Simulation summary

Compound  System  Theory  r(Mo-I) at the TS, bond formed [Å]  Length of the shortest of 3 scissile Mo-I bonds in the transition-state geometry [Å]  Mo–I separation at the saddle point (longest of 3 bonds broken in the reaction) [Å]  Lower bound on the magnitude of the transition-state imaginary frequency [1/cm]
Mo(110) with its terrace covered by 3.6 I per nm²  etch step *MoI3 + *I → MoI4(g) (the Mo is an adatom, and takes I from the terrace), simulation cell with a 1.12 nm² cross-section parallel to the surface  r2SCAN+rVV10  3.80  2.75  3.64  43